Simulation summary

a-InGaZnO$_{4}$ (low density, 5.24 g/cc), In atom (bonded to 5 O and 1 H; to 5 O without the defect; 2.17 Å from the defect) at an O vacancy holding two H (charge 0; as two H on metals; the missing O was bonded to 2 In and 2 Zn; nearest metals Zn at 2.1 Å, In at 2.2 Å, Zn at 2.6 Å, In at 3.2 Å and Ga at 3.4 Å) by r2SCAN meta-GGA (remark: such values missed their lab check, which had only other elements; a learned potential made the glass; includes a lasting rearrangement of the glass; the sign means little, as η is near 1) -> ¹¹⁵In NMR quadrupolar coupling parameter C_Q -205 MHz, EFG asymmetry parameter η 0.91